First-principles data

- TiO₂-terminated (001) surface of tetragonal SrTiO₃, bare before adsorbing 9.9 HF per nm², in-plane supercell area: 1.21 nm2: r2SCAN+rVV10 (remark: a rebuilt layer, which a real surface needn't reach; from a provisional projection) average Ti-O back-bond ICOHP before surface modification (bonds that stay intact, surface Ti that receives 2 added F) -5.05 eV, post-modification mean ICOHP of surviving back bonds to O at surface Ti bonded to 2 added F -4.90 eV